First-principles data

Ir(100) with an adlayer of Si atoms (1.19 nm² cell) was studied in r2SCAN+rVV10//rev-vdW-DF2, where its average formation energy per adsorbate with respect to SiH4 and H2 gases, 0.8 adsorbates/nm² equals -2.67 eV, its average formation energy per adsorbate with respect to SiH4 and H2 gases, 2.5 adsorbates/nm² equals -2.70 eV, its average formation energy per adsorbate with respect to SiH4 and H2 gases, 5.0 adsorbates/nm² equals -2.58 eV, its average formation energy per adsorbate with respect to SiH4 and H2 gases, 6.7 adsorbates/nm² equals -2.50 eV, its average formation energy per adsorbate with respect to SiH4 and H2 gases, 10.1 adsorbates/nm² equals -1.77 eV and its average formation energy per adsorbate with respect to SiH4 and H2 gases, 16.8 adsorbates/nm² equals -1.17 eV.
an adlayer of hfac on Al/Cu-terminated θ-CuAl2(101) (1.88 nm² cell, hfac: hexafluoroacetylacetonate) was studied in optB88-vdW//rev-vdW-DF2 (remark: not checked against measurements; the surface itself rearranges), where its ΔE_f per adsorbate at θ = 0.5 nm⁻² (ref. H2O(g), CH4(g), HF(g), H2(g)) equals 7.05 eV, its ΔE_f per adsorbate at θ = 2.1 nm⁻² (ref. H2O(g), CH4(g), HF(g), H2(g)) equals 7.19 eV and its ΔE_f per adsorbate at θ = 2.7 nm⁻² (ref. H2O(g), CH4(g), HF(g), H2(g)) equals 7.29 eV.
Within RPBE//rev-vdW-DF2, atomic P adlayer on Al-terminated Ni2Al3(10-11) (1.21 nm² cell) (remark: not checked against measurements) is found to have an average formation energy per adsorbate with respect to PH3 and H2 gases, 0.8 adsorbates/nm² of -1.81 eV, an average formation energy per adsorbate with respect to PH3 and H2 gases, 2.5 adsorbates/nm² of -1.77 eV, an average formation energy per adsorbate with respect to PH3 and H2 gases, 4.1 adsorbates/nm² of -1.70 eV, an average formation energy per adsorbate with respect to PH3 and H2 gases, 5.0 adsorbates/nm² of -1.38 eV, an average formation energy per adsorbate with respect to PH3 and H2 gases, 6.6 adsorbates/nm² of -0.94 eV and an average formation energy per adsorbate with respect to PH3 and H2 gases, 8.3 adsorbates/nm² of -0.70 eV.
Within RPBE//rev-vdW-DF2, an adlayer of MeCp on Al-terminated D023-ZrAl3(110) (2.45 nm² cell) (remark: not checked against measurements) is found to have an average formation energy per adsorbate with respect to CH4 and H2 gases, 0.4 adsorbates/nm² of 6.82 eV, an average formation energy per adsorbate with respect to CH4 and H2 gases, 0.8 adsorbates/nm² of 6.93 eV, an average formation energy per adsorbate with respect to CH4 and H2 gases, 1.2 adsorbates/nm² of 6.90 eV, an average formation energy per adsorbate with respect to CH4 and H2 gases, 1.6 adsorbates/nm² of 6.95 eV, an average formation energy per adsorbate with respect to CH4 and H2 gases, 2.0 adsorbates/nm² of 6.98 eV and an average formation energy per adsorbate with respect to CH4 and H2 gases, 2.4 adsorbates/nm² of 7.13 eV.
an adsorbate layer of CH3CH(CH2)CH3 on NiAl(100) with Al termination (1.0 nm² cell) was studied in optB88-vdW//rev-vdW-DF2 (remark: not checked against measurements; a forced packing, past saturation), where its average formation energy per adsorbate with respect to CH4 and H2 gases, 6.0 adsorbates/nm² equals 2.29 eV, its average formation energy per adsorbate with respect to CH4 and H2 gases, 7.0 adsorbates/nm² equals 2.97 eV and its average formation energy per adsorbate with respect to CH4 and H2 gases, 8.0 adsorbates/nm² equals 4.12 eV.